DFT results

bare Ru(0001), reaction [C6H15O3Si]* + Ru(PhEt)(Et-chd) → [C6H15O3Si]Ru(PhEt)* + Et-chd (Ru(PhEt)(Et-chd) = (1-ethyl-1,4-cyclohexadiene)(ethylbenzene)ruthenium) at a full inhibitor layer of trimethoxy(propyl)silane (bound by Si(nPr)(OMe)3 → SiC6H15O3* + ½ H2; 1.9 per nm²), 1.57 nm² cell; r2SCAN+rVV10 (remark: not checked against measurements; a spectator ligand has slipped on or left its metal); ΔE$_{rxn}$ (separated reactants → separated products) 2.06 eV